First-principles data

With r2SCAN meta-GGA, we obtain for K2SiN2 [I4/mmm] (remark: doubtful) a static dielectric constant of 6.